{"formula": "insertion channel of the gas-phase SiCl2 + Ta(CH3)3Cl2 reaction leading to Ta(SiCl3)(CH3)3Cl", "xc": "ωB97X-D3(BJ)", "q(Ta) (Hirshfeld, product) [e]": 0.65, "q(Si) (Hirshfeld, product) [e]": 0.18}